Crystal & Case & Theory & Remark & Result \\
\hline
AlN(101̄0) clean surface & reaction GeH4(g) → GeH3* + H* (dissociative adsorption; GeH3 goes to the N atom and H to the Al atom) at two bonded surface atoms (bare Al and bare N), 1.23 nm² surface cell & RPBE//r2SCAN+rVV10 & not checked against measurements & adsorption energy prior to reaction, negative for binding -0.04 eV; reaction energy relative to the separated reactants -1.25 eV; reaction energy at the most stable site found, from separated reactants to product -1.70 eV \\
clean α-Al₂O₃(11̄02) surface & etch step CH3F(g) → CH3 (on 1 O) + F (on 1 Al) (CH3F breaking its C-F bond), 1.22 nm² surface cell & HSE06-D3(BJ)//r2SCAN+rVV10 & not checked against measurements & pre-reaction adsorption energy (negative = favorable) -0.81 eV; reaction energy from separated reactants to product -1.60 eV \\
(2×1) Si₀.₅Ge₀.₅(100) with one hydrogen atom chemisorbed on each atom of the surface dimers & etch step (*Ge)2(*GeH)Si(OH) + H2O(g) → (*Ge)2Si(OH)2 + *GeH2 (H2O breaking the Si-Ge dimer bond), Si center, neighbors before reaction O (1.66 Å), Ge (2.39 Å), Ge (2.39 Å) and Ge (2.46 Å), scission of the 2.46 Å bond, 1.22 nm² cell & HSE06-D3(BJ)//r2SCAN+rVV10 with a ωB97M-V cluster correction & not checked against measurements; one random arrangement of the alloy & pre-reaction adsorption energy (negative = favorable) -0.48 eV \\
bare β-Si3N4(0001) & reaction BCl3 → BCl2* + Cl* (dissociative adsorption), 1.50 nm² supercell & RPBE//r2SCAN+rVV10 & not checked against measurements & adsorption energy prior to reaction (negative values indicate binding) -0.46 eV; reaction energy relative to the separated reactants -2.82 eV \\